Computed values

We ran r2SCAN on a neutral vanadium-site vacancy (v_V) in Ta2V3Si (P63/mmc) (V-rich) and found that its formation energy without structural relaxation is 2.85 eV and its change in net magnetisation is 0.0 μ_B.

We ran r2SCAN on a neutral Zr vacancy in Zr2Ni2In (P4/mbm) (Zr-rich) and found that its formation energy without structural relaxation is 3.87 eV and its change in net magnetisation is 0.0 μ_B.